Calculated properties

When the pre-reactive complex of Cl with Sb(N(CH$_3$)$_2$)3 ahead of the gas-phase abstraction to Sb(CH$_3$NCH$_2$)(N(CH$_3$)$_2$)2 + HCl (spin-1/2 state) is calculated with r2SCAN-D4//ωB97X-D3(BJ) (remark: not checked against measurements), the ΔH_298 with respect to the isolated reactants is -188.8 kJ/mol.
When the elementary step AlCl* → Al* + Cl* on the mixed Al/Rh-terminated RhAl(110) surface bearing 8.9 pre-adsorbed O per nm² (periodic surface cell of 1.01 square nanometres) is calculated with harmonic transition-state theory on optB88-vdW//rev-vdW-DF2 (remark: the same calculation in rev-vdW-DF2 missed its lab check on clean surfaces' barriers; the surface itself rearranges; the saddle has no imaginary mode on a rigid slab; the layer rearranges into a higher form than its reference, and a lower one may exist; may include a further rebuilding of the surface), the log10 of the reverse rate coefficient in s⁻¹ per surface site at 300 °C, for unit coverages of the reacting species is 4.2.
We ran ωB97X-D3(BJ) on gaseous W(CO)5(thf) (name: pentacarbonyl(tetrahydrofuran)tungsten) and found that its net atomic charge of tungsten in the Hirshfeld scheme is 0.04 e, its algebraically smallest Hirshfeld charge of an individual carbon monoxide ligand is -0.13 e, its highest sum of the C and O Hirshfeld charges within one carbonyl ligand is -0.04 e and its Hirshfeld fragment charge, THF is 0.25 e.
We ran transition-state theory on r2SCAN+rVV10 on the reaction La-O + NH3 → La-NH2 + H-O of one molecule with one La-O bond in amorphous La2Si2O7 (at one 2.36 Å bond picked for a low transition state, with the attacked La bonded to 7 O, and the leaving O to 3 La at angles of 109° and 110° to the bond) (remark: not checked against measurements; a learned potential made the glass; other bonds change too; may be several orders of magnitude too high; the search is unsure in glasses with a metal; the attacked bond doesn't fully break; no tunnelling or back reaction) and found that its log10 of the rate constant in s⁻¹ from the pre-reaction complex at 25 °C is 10.9 and its log₁₀ of the pseudo-first-order rate constant per bond in s⁻¹, in equilibrium with gas at 1 bar and 25 °C is 1.4.
When CH$_3$OH(a) → CH$_3$O(a) + H(a) on Ru(0001) precovered with 1.3 1,5-COD/nm² (1.59 nm² cell, cod: 1,5-cyclooctadiene) is calculated with optB88-vdW//rev-vdW-DF2 (remark: the same calculation in rev-vdW-DF2 missed its lab check on clean surfaces' barriers; the clean surface's cell may differ in width), the transition-state destabilization relative to the clean surface, both energies referenced to the gas (positive = less stable) is 0.00 eV.
When rock salt Zn0.67Mg0.33O with Se on 2.08% of the anion sites (0 GPa, Zn$_{32}$Mg$_{16}$O$_{47}$Se quasirandom supercell, single configuration) is calculated with HSE06 on r2SCAN+rVV10 geometries (remark: this method missed its lab check), the calculated energy band gap (counting any defect levels) is 3.0 eV.
We ran rev-vdW-DF2 on the band of the symmetric Hf-N stretch of N bonded to two C and Hf (mixed with the rock of CH3 bonded to N; symmetric N-C stretch of CH3 bonded to N; one mode per cell) at the reacting site after the step O-H* + Hf(NMe2)4 → O-Hf(NMe2)3* + HNMe2 on OH/NH-terminated β-Si$_3$N$_4$(0001) (6.0 OH nm⁻², 6.0 NH nm⁻²) (slab model with a cell area of 1.5 nm²) (remark: not checked against measurements; the product may have lower forms; less sure, as it couples to atoms that were held) and found that its per-cell infrared absorption intensity for light polarized normal to the surface is 2.1 km/mol.
When a Ga atom (bonded to 5 O; 2.96 Å from the defect) at an O vacancy (charge +2; the missing O was bonded to 3 Ga and 1 Zn; nearest metals Ga at 1.9 Å, Ga at 2.3 Å, Zn at 2.5 Å, Ga at 2.8 Å and Ga at 3.0 Å) in amorphous gallium-zinc oxide (5:1 Ga:Zn) is calculated with LAK on r2SCAN geometries (remark: such values missed their lab check; a learned potential made the glass; includes a lasting rearrangement of the glass), the C_Q(⁷¹Ga) is -14.3 MHz.
We ran HSE06 on r2SCAN geometries on an O atom (bonded to 2 In and 2 Zn; 3.08 Å from the defect) at interstitial H (charge -1; as H on metal; nearest metals Zn at 1.6 Å, In at 2.2 Å, Zn at 2.4 Å, Zn at 3.1 Å and In at 3.3 Å) in amorphous indium-zinc oxide (1:2 In:Zn) (remark: such values missed their lab check; a learned potential made the glass; usually not the lowest form at this charge) and found that its nuclear quadrupole coupling constant C_Q of ¹⁷O is 1.02 MHz.
When one impact of a neutral 50 eV Ar atom on monoclinic HfO$_2$($\bar{1}$11) after fluorination to a coverage of 18.3 F/nm² (incident along the normal, on a line that passes 1.88 Å from F 1.8 Å above the top and 1.18 Å from F 1.2 Å above the top, slab at 0 K, at the moment of the greatest force on the projectile) is calculated with r2SCAN (remark: not checked against measurements; one trajectory, not a mean), the potential energy relative to the slab at rest and the projectile at infinity is 18.67 eV.
When W incorporated on the Al sublattice (WAl) in tetragonal Ru$_2$Al$_3$ (I4/mmm, #139) (most stable of the symmetry-inequivalent sites) is calculated with r2SCAN, the q$_{Bader}$(W) is 0.81 e, the W site moment, m(W) is 0 μ_B, the trace of the relaxation volume tensor is 3.0 Å^3, the minimum W-Ru distance is 2.64 angstrom and the minimum W-Al distance is 2.84 angstrom.
We ran r2SCAN on a free-standing 0.57 nm diameter [100] nanowire of OsSi (Pm-3m) (6 atoms per repeat, as Os3Si3, 300 K, current along the wire) (remark: not checked against measurements; magnetic here, unlike the bulk, perhaps spuriously; functionals differ widely on its moments; its moments gain little, and may vanish with more k-points) and found that its G$_{ball}$ (ΔE$_F$ = -0.2 eV) is 2.85 G₀, its G$_{ball}$ (ΔE$_F$ = -0.1 eV) is 3.06 G₀, its G$_{ball}$ (ΔE$_F$ = +0.1 eV) is 3.77 G₀ and its G$_{ball}$ (ΔE$_F$ = +0.2 eV) is 4.54 G₀.